Calculated properties

Q: What does RPBE//rev-vdW-DF2 give for Ru(dmpd)2 adsorbed on Ru(10-15) precovered with 1.2 dmpd per nm² (1.69 nm² cell, dmpd: 2,4-dimethylpentadienyl) (remark: the same calculation in rev-vdW-DF2 missed its lab check on clean surfaces; an adsorbed state may be short-lived)?
A: The adsorption energy E_ads (negative = bound) is 0.98 eV and the change in E_ads with respect to the pristine surface (positive = less strongly bound) is 2.26 eV.

Q: What does DFT-HSE06 give for N_O defect near the interface between amorphous Al2O3 and the amorphous InGa3Zn2O8 beneath it (0.2 Å deep in the a-InGa3Zn2O8 layer measured from interface 1, bonded to 1 Al, 1 Ga and 1 Zn) (remark: one site in one model; a nearby site is lower; a lower state of another sort isn't counted; includes a wider rearrangement of the stack; not converged with the cell's size; this method missed its lab check)?
A: The defect level (+3/+2) above E_V of a-Al2O3 is 1.50 eV and the E_CBM(a-Al2O3) − ε(+3/+2) is 3.94 eV.

Q: What does r2SCAN ΔSCF on r2SCAN+rVV10 geometries give for a Hf atom (bonded to 4 N, and to Cu of the surface) of intact adsorbed Hf(NEtMe)4 on pristine copper (111) substrate (adsorbed at an areal density of 0.67/nm²) (remark: its lab check passed, but had no case like this; its calibration, in a metal, may not carry over; less sure for a transition metal in a compound)?
A: The Hf 4f7/2 core-level binding energy relative to E_F (calibrated against one experimental peak) is 15.61 eV.

Q: What does DD-PBE0 on HSE06 geometries give for a complex of a nitrogen substitutional on oxygen and an interstitial hydrogen atom in theta-alumina (defect charge -1, S = 1/2, O position (3 × Al, d_avg = 1.83 Å), ~Cs point symmetry) (remark: this charge is never the stable one)?
A: The net unpaired spin on all aluminum atoms combined is 0.34 electrons, the net unpaired spin on all hydrogen atoms combined is 0.27 electrons, the net unpaired spin on all nitrogen atoms combined is 0.13 electrons and the net unpaired spin on all oxygen atoms combined is 0.26 electrons.

Task: estimate the DFT-r2SCAN result for an O atom (bonded to 3 In and 1 Zn; 3.56 Å from the defect) at interstitial H (charge -1; as a hydroxyl; nearest metals In at 2.5 Å, Zn at 2.6 Å, In at 2.7 Å, In at 2.7 Å and Zn at 2.8 Å) in amorphous In-Ga-Zn oxide (In:Ga:Zn = 1:2:1) (remark: not checked against measurements; a learned potential made the glass; it may ionize in a larger cell; metals trap two of the electrons, and in HSE06 such forms are almost never as stable as charge +1; includes a lasting rearrangement of the glass; without the cell's charged background, about 0.2 eV higher per unit of positive charge; with the core hole its sign may differ).
Answer: initial-state O 1s core-level binding energy shift relative to the O average in the defect-free film -0.06 eV and initial-state chemical shift of the O 1s XPS binding energy from the same atom's defect-free value 0.07 eV

Task: estimate the ωB97M(2)//PBE0-D3(BJ) result for the gas-phase reaction SiH2(NEt2)2 + HF → SiH2F(NEt2) + HNEt2 (remark: not checked against measurements; the reactants first form a complex; the barrier from the reactants' complex may be much higher).
Answer: one-step barrier height in enthalpy at 298 K with respect to the free reactants -0.7 kJ mol⁻¹

Q: What does rev-vdW-DF2 give for the reaction AlH3(N(CH3)3)* → AlH2(N(CH3)3)* + H* on Ir(111) precovered with 2.5 Me-amd per nm² (1.61 nm² cell, Me-amd: N,N'-dimethylacetamidinate) (remark: this method missed its lab check on clean surfaces' barriers; the clean surface's cell may differ in width)?
A: The transition-state destabilisation relative to the clean surface, both energies referenced to the gas (positive = less stable) is 1.26 eV.

Q: What does r2SCAN+rVV10 give for the reaction Cu* + I* + 2 pyridine(g) → Cu vacancy + CuI(py)2(g) (py = pyridine) at a top Cu atom (originally bonded to 3 I) on CuI(110) slab (1.52 nm² surface cell) (remark: not checked against measurements; includes a rearrangement of the surface; the vacancy's form may be peculiar to r2SCAN+rVV10)?
A: The overall reaction energy per removed atom is 1.04 eV.

Task: estimate the DFT-PBEsol result for the band of the bend of OH bonded to Hf and Si (mixed with the Si-O stretch of OH bonded to Si; bend of OH bonded to Si; the higher in wavenumber of 2 such; 2 modes per cell) at the reacting site before the step Hf-O-H* + ZrCl4 → Hf-O-ZrCl3* + HCl (earlier: HfCl4 binds at O-H and loses Cl as HCl, then H2O replaces the grafted group's Cl with OH, releasing HCl (three times)) on Q³ α-cristobalite SiO2(101) surface (4.9 SiOH nm⁻²) (cell area 1.6 nm²) (remark: not checked against measurements).
Answer: out-of-plane IR intensity per cell 280 km/mol

Task: estimate the DFT-r2SCAN result for an extra W atom in organosilicate glass (SiCOH) with two methyl groups to three Si (mean over cells' lowest sites) (remark: not checked against measurements; the glass is a bond-switching model).
Answer: (2+/1+) defect level above the top of the valence band 1.31 eV and (1+/0) defect level above the top of the valence band 2.60 eV

Task: estimate the DFT-PBEsol result for the band of the O-H stretch of OH bonded to Ga and In (2 modes per cell) at the reacting site before the step O-H* + O-AlCl2* → (O)2AlCl* + HCl (earlier: AlCl3 monomer binds at O-H and loses Cl as HCl) on amorphous InGaZnO4 with 6.9 OH per nm² (1.2 nm² cell) (remark: not checked against measurements; one small patch, and a learned potential made the glass; other bonds also changed, which the equation doesn't show).
Answer: out-of-plane IR intensity per cell 37 km/mol

Q: What does DFT-r2SCAN give for an In atom (bonded to 6 O; 3.85 Å from the defect) at an O vacancy holding two H (charge 0; as two H on metals; the missing O was bonded to 2 In and 1 Ga; nearest metals Ga at 2.0 Å, In at 2.0 Å, In at 2.2 Å, Ga at 3.2 Å and Ga at 3.4 Å) in amorphous In-Ga-Zn oxide (In:Ga:Zn = 3:2:1) (remark: such values missed their lab check, which had only other elements; a learned potential made the glass)?
A: The C_Q(¹¹⁵In) is -118 MHz and the η (EFG) is 0.09.

Task: estimate the DFT-HSE06 result for a complex of a lutetium substitutional on hafnium and a titanium substitutional on hafnium in monoclinic hafnium oxide in P21/c, #14 (charge +1, spin 1, about C1 symmetry, nucleus: O with 1 Ti at 2.08 Å and 2 Hf at 2.23 to 2.27 Å, with the most spin).
Answer: integrated p spin density inside the atomic PAW sphere 0.665 electrons

Task: estimate the RPBE on r2SCAN+rVV10 geometries result for the short-circuited Mo(110)/Pca2_1-Hf0.5Zr0.5O2(001)/Mo(110) heterostructure (8 cation planes thick, ordered alloy, bcc Mo strained to fit the film, abrupt single-domain model, polarization counted from cubic fluorite, with W in place of all the outermost cations and 1 O added for each outermost cation at its top interface, polarized toward the top interface) (remark: not checked against measurements).
Answer: Δ(E_CBM − E_F) at the top interface relative to the stoichiometric termination 0.04 eV

Task: estimate the RPBE//rev-vdW-DF2 result for the reaction Al(hfac)* → Al* + hfac* on Al-terminated θ-CuAl2(001) precovered with 8.2 F per nm² (1.83 nm² cell, hfac: hexafluoroacetylacetonate) (remark: the surface itself rearranges; the layer rearranges into a lower form than its reference; an adsorbed state may be short-lived; the barrier may be too high, as the path starts above the reactants' lowest state; the layer rearranges into a higher form than its reference, and a lower one may exist; may include a further rebuilding of the surface).
Answer: activation energy of the reverse reaction from the separately adsorbed products 1.48 eV

Q: What does ωB97X-D3(BJ) give for the transition state of the gas-phase protolysis NiCp(NO) + N2H4 → Ni(NH2NH)(NO) + CpH (singlet reaction channel) (remark: spin-contaminated)?
A: The unsigned imaginary frequency ν_i is 622 cm^-1, the Σq_Hirshfeld (atoms of reactant 1) is 0.07 e and the magnitude of the fragment spin population of reactant 1 is 0.10.

Task: estimate the r2SCAN with HSE06 band edges result for a lithium substitutional on gallium in luzonite Ga3AlAs4 in P-43m, #215 (ordered alloy, chemical potentials referenced to the elemental phases) (remark: not checked against measurements).
Answer: energy of defect formation with the Fermi level at the gap centre 0.69 eV and stable charge state q at midgap E_F -2 e

Task: estimate the RPBE//rev-vdW-DF2 result for the reaction 2 WOF4(g) + B2H6(g) → W(s) + WO2F2(g) + 2 BF3(g) + 3 H2(g) (remark: this method missed its lab check, putting depositions too far uphill).
Answer: ZPE-uncorrected reaction energy (electronic energies only) -2.52 eV, free energy of reaction, ΔG_r, at 200 °C and a partial pressure of 1 bar for each gas -4.56 eV, free energy of reaction, ΔG_r, at 300 °C and a partial pressure of 1 bar for each gas -4.92 eV and free energy of reaction, ΔG_r, at 400 °C and a partial pressure of 1 bar for each gas -5.29 eV

Q: What does PW6B95-D3(BJ)//ωB97X-D3(BJ) give for the gas-phase formation of TaH2F3 and HF from TaHF4 and H2 by protonolysis (remark: the same calculation in ωB97M-V missed its lab check on activation energies; the saddle lies below the separated products)?
A: The singlet TS enthalpy relative to isolated reactants (T = 298 K) is 159.3 kJ mol⁻¹.

Q: What does r2SCAN+rVV10 give for zinc blende GaN co-doped with 12.5% Mg and 4.17% W on the cation sites (0 GPa, Ga40Mg6W2N48 quasirandom supercell, single configuration) (remark: not checked against measurements)?
A: The energy referenced to the wurtzite polymorph is 17.8 meV per formula unit.

Q: What does DFT-r2SCAN give for a Zn atom (bonded to 4 O; 3.76 Å from the defect) at an O vacancy with one H 4.1 Å away (charge -1; as H on metal; the missing O was bonded to 2 Ga and 1 Zn; the metals nearest to the vacant site are Zn at 1.3 Å, Ga at 1.4 Å, Ga at 2.5 Å, Ga at 3.3 Å and Ga at 3.7 Å) in amorphous oxide of Ga and Zn in the atomic ratio 2:1 (remark: not checked against measurements; a learned potential made the glass; metals trap two of the electrons; includes a lasting rearrangement of the glass; without the cell's charged background, about 0.2 eV higher per unit of positive charge; with the core hole its sign may differ)?
A: The initial-state Zn 1s core-level binding energy shift relative to the Zn average in the defect-free film is 0.34 eV and the initial-state chemical shift of the Zn 1s XPS binding energy from the same atom's defect-free value is -0.05 eV.

Q: What does LAK on r2SCAN geometries give for an In atom (bonded to 5 O at 2.12 to 2.21 Å) in amorphous In-Ga oxide (In:Ga = 1:2) (defect-free, quenched sample 8) (remark: such values missed their lab check, which had only other elements; a learned potential made the glass)?
A: The C_Q(¹¹⁵In) is -170 MHz.

Q: What does PBEsol on HSE06 geometries give for a molybdenum substitutional on gallium in β-gallium oxide (charge +1, spin 1, on the Ga site with 6 O at a mean 2.00 Å, about C1 symmetry, nucleus: Ga with 4 O at 1.82 to 1.87 Å, 3.4 Å from the atom with the most spin) (remark: the isotropic part lacks core polarization)?
A: The A_iso(⁶⁹Ga) is 46.7 MHz and the Ga-69 dipolar hyperfine constant A_dip (A∥ = A_iso + 2A_dip) is 1.82 MHz.

Task: estimate the PBEsol on r2SCAN geometries result for a tantalum substitutional on ruthenium in cubic RuTi in Pm-3m, #221 (rich limits from the elemental reference phases or the onset of spontaneous vacancy formation, neglecting secondary compound phases) (remark: not checked against measurements).
Answer: solution energy of Ta under Ru-rich conditions, relative to bulk Ta 1.76 eV and solution energy of Ta under Ti-rich conditions, relative to bulk Ta 0.25 eV